{"formula": "Mg2In2Te5", "sg": "P-3m1", "xc": "DFT-HSE06", "atomic volume [A^3/atom]": 34}